DFT results

AgCu₄Hf [F4̄3m] by DFT-r2SCAN => bulk modulus B 159 GPa
Ag₂AsCs₄Te₈V [P1̄] by r²SCAN+rVV10 => bulk modulus B 14 GPa
N₃TiV₂ [P3̄m1] by DFT-r2SCAN => bulk modulus B 273 GPa
O₃Ta₂Ti [P4/mmm] by DFT-r2SCAN => bulk modulus B 266 GPa
HfZn₁₆ [Cmcm] by DFT-r2SCAN => bulk modulus B 95 GPa
Fe₂Pd₇ [Fmmm] by DFT-r2SCAN => bulk modulus B 180 GPa
Ba₇HgO₂₈Sr₆ [P1̄] by DFT-r2SCAN => bulk modulus B 72 GPa
In₂P₄S₁₂Zn [P2] by r²SCAN+rVV10 => bulk modulus B 30 GPa
CaCu₂O₃ [Pmmn] by r²SCAN+U => bulk modulus B 64 GPa
NiO₃Ra [P6₃/mmc] by r²SCAN+U => bulk modulus B 95 GPa
Ag₅AlSn₂ [Pmm2] by DFT-r2SCAN => bulk modulus B 84 GPa
Ac₆BaSb₄SeTe₂ [I4/mmm] by DFT-PBEsol => bulk modulus B 53 GPa
MoSi₆Ta₂ [C222] by r²SCAN+rVV10 => bulk modulus B 206 GPa
BaO₃Zn₂ [Immm] by DFT-r2SCAN => bulk modulus B 128 GPa
Ca₃GeS₂Se₂ [P2₁] by r²SCAN+rVV10 => bulk modulus B 50 GPa
CNb₃Si₃W₂ [P6₃/mcm] by DFT-r2SCAN => bulk modulus B 244 GPa
Er6Ni5Si5I [P-6m2] by DFT-r2SCAN => bulk modulus B 91 GPa
NaTl23Cu7MoBr48 [P-1] by r²SCAN+U+rVV10 => bulk modulus B 27 GPa
GeLi₂S₂Se₂Zn [C2] by r²SCAN+rVV10 => bulk modulus B 44 GPa
Co₂₀LuMn₁₈Th [I4/m] by DFT-r2SCAN => bulk modulus B 183 GPa
AgO₈Si₇Sr₂₄ [Pm] by r²SCAN+rVV10 => bulk modulus B 51 GPa
Pb2Lu2Bi4O11 [Cm] by r²SCAN+U => bulk modulus B 67 GPa
Mg₃N₆Te₂ [R3̄] by r²SCAN+rVV10 => bulk modulus B 128 GPa
orthorhombic scandium tungstate by DFT-r2SCAN => bulk modulus B 35 GPa